Computed values

formula & theory & remark & log10 of the reverse reaction rate per site in s⁻¹ at unit coverages and 300 °C \\
\hline
surface reaction CCCCC_ads → CCCC_ads + C$_{ads}$ at the Al/Sc-terminated (111) surface of Al$_{3}$Sc & harmonic transition-state theory on rev-vdW-DF2 & this method missed its lab check on barriers; an adsorbed atom has sunk below the surface & -0.5 \\
Al(CH$_{3}$)$_{2}$F* fragmentation step giving Al(CH$_{3}$)F* + CH$_{3}$* on an Ru(0001) slab & harmonic transition-state theory on RPBE//rev-vdW-DF2 & no saddle, as the path falls straight to the products; a reactant or product has no intact minimum & 10.0 \\
SiIOH_ads → SiOH_ads + I_ads on silicon-terminated tetragonal MoSi$_{2}$(112) & harmonic transition-state theory on RPBE//rev-vdW-DF2 & the surface itself rearranges & 8.2 \\
cleavage of adsorbed SiHI$_{3}$ into adsorbed SiI$_{3}$ and one H adatom on the Si-terminated (021) face of TiSi$_{2}$ in the C49 structure (lattice constants ordered a < c < b) & harmonic transition-state theory on rev-vdW-DF2 & this method missed its lab check on barriers; the surface itself rearranges; an adsorbate has partly split & 2.0 \\